Compound, System, Theory, Remark, Result
Ti incorporated in place of Hf in a stack of (010)-oriented monoclinic HfO2 between (110)-oriented molybdenum electrodes with 5.6 additional O per nm², "distance to the outermost electrode plane 10.5 Å, interface 2, in HfO2 (monoclinic), coordination 7 O, sheet density 9.4×10¹³ cm⁻²", LAK, one site in one model; not checked against measurements, E^f at the electrode E_F against elemental hcp Ti and hcp Hf 1.62 eV
Cl interstitial in an Ru(0001)/amorphous Al2O3/Ru(0001) stack, "distance to the outermost electrode plane 2.0 Å, interface 1, sheet density 10.5×10¹³ cm⁻²", PBEsol, one site in one model; not checked against measurements, "defect formation energy at the electrode Fermi level, referenced to Cl2 molecules -2.52 eV"
carbon on oxygen's site in a stack of monoclinic HfO2(010) sandwiched between TiN(001) electrodes with 7.5 more oxygen atoms per nm², "distance to the outermost electrode plane 9.9 Å, interface 1, in HfO2 (monoclinic), coordination 3 Hf, sheet density 9.4×10¹³ cm⁻²", r2SCAN, one site in one model; not checked against measurements, "defect formation energy (DFE) at the electrode's E_F, w.r.t. C(graphite) and molecular O2 9.31 eV"
substitutional Cl_N in an a-HfO2/a-SiO2 stack between TiN(001) electrodes with an O excess of 1.7 nm⁻², "in the electrode's outer plane at interface 1 (with the amorphous HfO2), at a site bonded to 5 Ti, 8.6×10¹³ per cm²", HSE06, one site in one model; not checked against measurements, "defect formation energy, E_F set by the metal electrode, μ from the total energies of the Cl2 and N2 molecules 1.91 eV"
La at the position of one Hf atom in amorphous HfO2 between Ru(0001) electrodes, "amorphous HfO2 region, 5.4 Å away from the last atomic plane of the electrode at interface 1, bonded to 8×O, 10.5×10¹³ cm⁻²", r2SCAN, one site in one model; includes a wider rearrangement of the stack; not checked against measurements, defect formation energy with E_F fixed at the electrode's Fermi level and bulk dhcp La and hcp Hf as reservoirs 1.43 eV